First-principles data

According to HISS, the Cl_C–C_i pair in 4H-SiC in P63mc (C(h) site, total magnetization 1 μ_B (q = 0) and 0 μ_B (q = -1)) (remark: it has rearranged away from the named sites) has a mass-weighted displacement ΔQ between the charge states (0/-1) of 0.87 amu^½ Å and a largest displacement of an atom between the charge states (0/-1) of 0.08 Å.
At the r2SCAN meta-GGA level, Sn at the Mo(110)/TiN(111) coincidence interface with N-terminated TiN (solute coverage 1 atom per 0.98 nm², 14:13 coincidence cell, 0.8° rotation, TiN strained 0.2% and -2.7%) (remark: this method missed its lab check; an idealized interface, with no sites tried inside the TiN; the fracture surfaces are metastable) shows a Rice-Wang change in the work of separation per solute atom (negative if embrittling) (solute on the Mo fracture surface) of -2.45 eV and a change in the work of separation per area (solute on the Mo fracture surface) of -0.40 J/m².
At the HSE06 hybrid DFT level, the point defect Sn_La in hexagonal La2O3 in P-3m1 (charge 0, spin 1/2, about C3v symmetry, nucleus: La with 7 O at 2.35 to 2.78 Å, 6.43 Å from the atom with the most spin) (remark: this charge is never the stable one; the isotropic part lacks core polarization) shows an isotropic ¹³⁹La hyperfine coupling a of 8.27 MHz and an axial ¹³⁹La hyperfine coupling b (A∥ = a + 2b) of 0.26 MHz.
According to ωB97M-V//ωB97X-D3(BJ), the homogeneous gas-phase protolytic reaction between HfI4 and HCOOH producing Hf(HCOO)I3 and HI (remark: this method missed its lab check on transition metals' reaction enthalpies) has a reaction enthalpy at 298 K of -18.9 kJ/mol, a Gibbs energy of reaction at 100 °C and 1 bar of -18.4 kJ/mol, a Gibbs energy of reaction at 200 °C and 1 bar of -18.5 kJ/mol, a Gibbs energy of reaction at 300 °C and 1 bar of -18.7 kJ/mol and a Gibbs energy of reaction at 400 °C and 1 bar of -19.1 kJ/mol.
At the r²SCAN+rVV10 level, the reaction PH3(g) → PH2* + H* (dissociative adsorption; PH2 goes to the Ga atom and H to the As atom) at two bonded surface atoms (bare Ga and bare As) on clean GaAs(110) under −3.0% biaxial strain (1.27 nm² slab cell) shows a Bader charge of the reacting As atom at the transition state of -0.61 e, a Bader charge of the reacting Ga atom at the transition state of 0.76 e, a Bader charge of the reacting P atom at the transition state of 0.81 e and a Bader charge of the reacting H atom at the transition state of 0.02 e.
According to r2SCAN meta-GGA, an additional C atom in a-Ta75Si25 (one cell, ground-state site, nearest neighbors Ta at 2.11, 2.12, 2.19, 2.21, 2.29 and 2.31 Å) (remark: a learned potential made the glass) has a Bader charge of C of -1.85 e, a rough partial volume of C of 5.7 Å³ and a largest displacement of a host atom (one of Ta) of 0.35 Å.
At the RPBE//rev-vdW-DF2 level, the surface step MoF6* + H* → MoF5* + HF* on the Si-terminated (112) surface of tetragonal MoSi2 with 7.3 pre-adsorbed H per nm² (simulation cell of 1.24 nm² in the surface plane) (remark: the layer rearranges into a higher form than its reference, and a lower one may exist; a ligand has nearly left the adsorbed molecule; a lower path, on which other bonds change too, may exist) shows an activation barrier from the separately adsorbed reactants of 2.42 eV.
At the r2SCAN meta-GGA level, Ga_i diffusion in RuSi in Pm-3m (remark: not checked against measurements) shows an energy of the true interstitial above the lowest form, where it takes a host atom's site of 1.31 eV.
At the LDA + Kubo-Greenwood on PBEsol geometries level, randomly placed F atoms on N sites in TiN in Fm-3m (2.9 per 100 lattice sites, or 6% of the N sites, atoms at rest, averaged over directions) shows a residual resistivity of 35.1 μΩ cm and a residual resistivity per defect concentration of 12 μΩ cm per % of sites.
At the r2SCAN meta-GGA level, a V_O complex with 2 N replacing 2 neighboring O, near the a-HfO2/a-In2O3 interface (6.5 angstroms inside the In2O3 (amorphous) from interface 1) (remark: one site in one model; one charge is only metastable; the glass itself may hold the carrier; involves a charge at which two N have bonded as N2 or its anion; the defect moves or rebonds away from this site; includes a wider rearrangement of the stack; the same calculation in HSE06 missed its lab check) shows a transition level above valence band of amorphous In2O3 (+6/+5) of 1.56 eV and a transition level above valence band of amorphous In2O3 (+5/+4) of 1.43 eV.
At the r2SCAN meta-GGA level, an O atom (bonded to 2 In and 2 Zn; 3.07 Å from the defect) at an O vacancy with one H 3.6 Å away (charge -1; as H on metal; the missing O was bonded to 3 In and 1 Zn; the metals nearest to the vacant site are In at 1.7 Å, In at 2.0 Å, In at 2.3 Å, In at 3.5 Å and In at 3.9 Å) in amorphous indium gallium zinc oxide with an atomic ratio of In:Ga:Zn = 10:1:1 (remark: not checked against measurements; a learned potential made the glass; it may ionize in a larger cell; metals trap two of the electrons, and in HSE06 such forms are almost never as stable as charge +1; without the cell's charged background, about 0.2 eV higher per unit of positive charge; with the core hole its sign may differ) shows an initial-state O 1s binding-energy shift (relative to its element's mean in the defect-free film) of 0.06 eV and an initial-state O 1s binding-energy shift (relative to the same atom without the defect) of 0.07 eV.
According to RPBE//rev-vdW-DF2, RhCl(CO) adsorbed on Al/Rh-terminated RhAl(110) precovered with 4.0 Cl per nm² (1.01 nm² cell) (remark: the same calculation in rev-vdW-DF2 missed its lab check on clean surfaces; the layer rearranges into a higher form than its reference, and a lower one may exist) has a formation energy (against Rh(s), CH4(g), H2O(g), HCl(g) and H2(g)) of 1.08 eV and a change in adsorption energy from the clean surface (positive if weaker) of 0.33 eV.